formula & space group & case & method & remark & result \\
\hline
monoclinic Cd$_{3}$Sn$_{2}$Se$_{2}$Te$_{3}$ & C2/m & - & DFT (PBEsol) & - & volume 26.7 Å³/atom \\
tetragonal yttrium iron boride (YFeB) & P4/nmm & +3% biaxial strain in (001), no Poisson relaxation & MS1 & doubtful: it relaxed to a cell whose proportions differ from the given one's by over 8% & theoretical band gap 0.00 eV \\